a-InGaZnO4 model prepared by cooling at 3 K/ps, O atom (bonded to 1 In, 2 Ga and 1 Zn; 3.28 Å from the defect) at an O vacancy with one H 2.2 Å away (charge -1; as H on metal; the missing O was bonded to 2 Ga and 1 Zn; the metals nearest to the vacant site are Ga at 1.6 Å, Ga at 1.6 Å, Zn at 2.1 Å, Ga at 3.2 Å and Zn at 3.4 Å) by r2SCAN (remark: not checked against measurements; a learned potential made the glass; metals trap two of the electrons, and in HSE06 such forms are almost never as stable as charge +1; without the cell's charged background, about 0.2 eV higher per unit of positive charge; with the core hole its sign may differ) → O 1s BE shift (initial state only) vs. mean O BE of the defect-free film -0.39 eV, O 1s binding energy shift without final-state effects, relative to the same atom in the absence of the defect -0.38 eV
Cr solute atom at the [001] symmetric tilt Σ5 (310) grain boundary in face-centred cubic Cu, one solute atom per 0.81 nm² by r2SCAN (remark: only its sign was checked against measurements) → Rice-Wang ΔW_sep per solute, no solute migration to a better surface site after cleavage (< 0 embrittling) 0.51 eV, ΔW_sep (solute at its as-cleaved surface site) 0.10 J/m^2
SiH3N(CH3)2(ads) → SiH2N(CH3)2(ads) + H(ads) on Si-terminated NbSi2(10-12), CH3-precovered at 7.8 nm⁻², 1.53 nm² cell by r2SCAN+rVV10//rev-vdW-DF2 (remark: the same calculation in rev-vdW-DF2 missed its lab check on clean surfaces' barriers; the surface itself rearranges; may include a further rebuilding of the surface; getting through the layer probably has a higher barrier; it binds differently on the clean surface) → transition-state energy relative to that on the clean surface, both referenced to the gas phase 1.90 eV
the reaction H2* + Br* → HBr* + H* on Si-terminated ZrSi2(021) (axes c < a < b) by r2SCAN+rVV10//rev-vdW-DF2 (remark: not checked against measurements) → ΔE of reaction with adsorbates at infinite separation 1.10 eV
Ga-site-doped GaAs (F-43m) with 3.4×10²⁰ Pb atoms per cm³ (1.56% of that sublattice), periodic array of neutral dopants, at the undoped r2SCAN lattice, no spin-orbit coupling by LAK on r2SCAN geometries (remark: not checked against measurements; its carriers are neither clearly free nor bound) → energy shift of the top of the valence band on doping, with the cores of the host atoms lined up 0.002 eV, retained spectral weight at the valence band maximum (VBM) 99 %, Pb share of the VB edge 0.7 %, minority-minus-majority spin splitting of the valence band maximum (VBM) 0.010 eV
monolayer MoS2 containing O_S substitutional defects at 0.7 nm⁻², recoil ejection of MoO from the surface, kick along the outward normal to the group MoO as a whole with ligands that it shared with its neighbours, which has 5 Mo-S and 2 O-Mo bonds to the surface and whose Mo lies 1.63 Å below the highest atom, 1.40 nm² cell at 0 K, one trajectory after a recoil of 19.47 eV by r2SCAN molecular dynamics → ΔE_pot(t = 9.29 fs) 3.66 eV, ΔE_pot(t = 20.53 fs) 7.53 eV, ΔE_pot(t = 34.41 fs) 9.10 eV, ΔE_pot(t = 49.85 fs) 11.24 eV, ΔE_pot(t = 65.53 fs) 11.37 eV, ΔE_pot(t = 81.44 fs) 10.99 eV
polar Pca2₁ Hf0.5Zr0.5O2 with cation-site Ga and anion-site F fractions of 3.12% and 1.56% respectively, stress-free, one quasi-random Zr16Hf15GaO63F cell by PBEsol → average clamped static dielectric constant 24.3, static dielectric constant for E ∥ a (long axis), clamped cell 21.5, low-frequency dielectric constant along [010], clamped cell 26.4, static dielectric tensor component ε_33 at fixed strain, with 3 along the polar axis c 25.1
wolfram in Im-3m, #229, O interstitial, 108-site supercell by r2SCAN → q_Bader(O) -1.27 e, nearest O–W separation 1.96 Å, nearest-neighbour coordination of oxygen 4, relaxation volume ΔV_rel 9.4 Å^3, algebraically smallest principal value of the double-force tensor 18.6 eV, intermediate eigenvalue of the elastic dipole tensor 18.8 eV
Ni3Si in Pm-3m, I trapped at a vacancy of Si by RPBE on rescaled r2SCAN geometries (remark: not checked against measurements; the lowest interstitial has a host atom off its site, which may take a high barrier to reach; the whole cell distorts with the interstitial, so it may depend much on the cell's size; the small cell strains the interstitial, raising its energy) → log10 of the vacancy concentration per host atom required to trap 50% of the I at 100 °C -80.1, log10 of the vacancy concentration per host atom required to trap 50% of the I at 400 °C -43.8, log10 of the vacancy concentration per host atom required to trap 50% of the I at 800 °C -26.9
monoclinic hafnium dioxide in P21/c, #14, Lu dopant on a Hf site complexed with a Ta dopant on a Hf site, charge +1, spin 1/2, about C1 symmetry, nucleus: Ta with 7 O at 1.91 to 2.21 Å, part of the defect, 3.71 Å from the atom with the most spin by HSE06 (remark: transition-metal guests' couplings missed their lab check; the PAW potential made test molecules' isotropic parts too large; the isotropic part lacks core polarization; in a test radical the isotropic part was over 25% off the all-electron value) → A(¹⁸¹Ta) principal component (smallest in magnitude) -2.72 MHz, ¹⁸¹Ta principal hyperfine constant of second-largest magnitude -3.10 MHz, ¹⁸¹Ta hyperfine tensor principal value of largest magnitude -3.37 MHz
gas-phase reaction Hf(SiH3)4 → Hf(SiH3)3 + SiH3 by a collision-limit estimate on r2SCAN-D4//PBE0-D3(BJ) (remark: not checked against measurements) → upper-bound log10 k(p→∞) at 400 °C, with k in s⁻¹ -0.1
θ-aluminium oxide, N–vacancy pair moving on the O sublattice, path: the lowest for long-range travel along one line, charge -1 by HSE06 (remark: not checked against measurements) → migration barrier 4.65 eV
the reaction Ni(dmap)2(g) + Si2H6(g) → Ni(s) + 2 SiH3OCH(CH2N(CH3)2)(CH3)(g), dmap: 1-dimethylamino-2-propoxide by ωB97M-V with measured sublimation enthalpies (remark: this method missed its lab check) → ΔH_r at 298 K -2.61 eV
Ti(cyclo[CCHCHCHCHCH]) adsorbed on Si/Ti-terminated C54-TiSi2(131) (axes a < b < c) by rev-vdW-DF2 → minimum adsorbate–surface Ti–Si distance 2.48 Å, minimum Ti-Ti bond length between adsorbate and surface 2.81 Å, minimum adsorbate–surface C–Si distance 1.91 Å, minimum adsorbate–surface C–Ti distance 2.25 Å, minimum adsorbate–surface H–Ti distance 2.12 Å, maximum Ti-C bond length within the adsorbate 2.35 Å
monoclinic zirconium oxide in P21/c, #14, Pd dopant on a Zr site, net spin 1 μB at charge -3 and 0 μB at charge -4 by HISS (remark: it has rearranged away from the named sites; a lower electronic state was found; the carrier changes its orbital on the way; one vibration describes it poorly; the host also self-traps holes; such barriers missed their lab check, and real ones can be far lower) → non-radiative hole-capture barrier by Marcus theory, starting from charge state -4 1.66 eV
the reaction HCHO* → CH2* + O* on Ir(111) precovered with 2.5 Me-amd per nm², 1.61 nm² cell, Me-amd: N,N'-dimethylacetamidinate by harmonic transition-state theory on rev-vdW-DF2 (remark: this method missed its lab check on clean surfaces' barriers; any barrier to entering the layer is left out) → log₁₀ of the reaction probability per gas-surface collision at 300 °C, without blocking by the layer -4.1
H-substituted Al(111) (one host atom replaced in the top layer), H sits at the side of the vacancy, whose formation is included by BEEF-vdW on rescaled rev-vdW-DF2 geometries (remark: the same calculation in rev-vdW-DF2 missed its lab check on pure metals) → substitutional formation energy of H on the Al site relative to ½ H2(g) and bulk Al 0.54 eV, segregation energy relative to the equivalent site 4.7 Å below the surface (negative if this site is favored) -0.66 eV
dinickel silicide in Pnma, #62, bound Br–vacancy pair, with the vacancy on the Ni site,, the lowest of the inequivalent Ni sites, Br next to 9 Ni and 1 Si, one Si atom moved from its own site to a site of Ni, including the vacancy's formation, Br taken from Br2 gas, removed Ni referred to the pure element by PBEsol on rescaled r2SCAN geometries (remark: not checked against measurements) → solution energy without ZPE correction 5.29 eV, heat of solution with the ZPE correction calculated in r2SCAN 5.31 eV
hexagonal lanthanum(III) oxide, Fe dopant on a La site by r2SCAN → r_min(Fe–O), charge state q = -3 1.86 Å, Fe dopant offset from the lattice site at q = -3 1.02 Å
gaseous VH(OEt)3⁻, triplet, anion of: triethoxohydridovanadium by ωB97X-D3(BJ) → zero-point vibrational energy (ZPVE) 5.861 eV
GaN(0001) with three F for every four top Ga atoms, recoil ejection of F from the surface, kick along the outward normal to the F atom, which has 2 F-Ga bonds to the surface and lies 0.50 Å below the highest atom, 1.05 nm² cell at 0 K by r2SCAN molecular dynamics (remark: not checked against measurements; the fragment may still share charge with the slab where its flight was stopped; from the kinematics of one elastic head-on hit from behind, so not a sputtering threshold) → He ion energy at which the maximum energy transfer equals the threshold recoil energy 10.7 eV, Ne ion energy at which the maximum energy transfer equals the threshold recoil energy 6.16 eV, Ar ion energy at which the maximum energy transfer equals the threshold recoil energy 7.05 eV, Kr ion energy at which the maximum energy transfer equals the threshold recoil energy 10.2 eV, Xe ion energy at which the maximum energy transfer equals the threshold recoil energy 13.9 eV, electron energy E_e required to produce the threshold recoil in a head-on elastic collision 50.8 keV
4H-carborundum, Si-on-C antisite defect complexed with a Ti dopant on a Si site, 4H polytype, charge -1, spin 1/2, on the quasi-cubic site of C and the quasi-cubic site of Si, about Cs symmetry, nucleus: Si with 4 C at 1.83 to 1.90 Å, 3.23 Å from the atom with the most spin, mean of 2 alike by DD-PBE0 on HSE06 geometries → N↑ − N↓ in the atom's Voronoi cell 0.008 electrons
the reaction Ru(Cp)* + H* → Ru* + CpH* on Al/Ru-terminated RuAl(110) by optB88-vdW//rev-vdW-DF2 (remark: this method puts whole depositions too far uphill) → ΔE of reaction with adsorbates at infinite separation 1.22 eV
cobalt metal in Fm-3m, #225, copper as a solute on the (111) face, unreconstructed, with the B step (close-packed, with a triangular microfacet), on the vicinal (332) surface with terraces 11.3 Å wide, one Cu per 7.3 Å of step, with Cu in place of a top-layer Co atom at the step's foot by r2SCAN+rVV10 on rescaled PBEsol geometries → atomic magnetic moment of copper 0.0 Bohr magnetons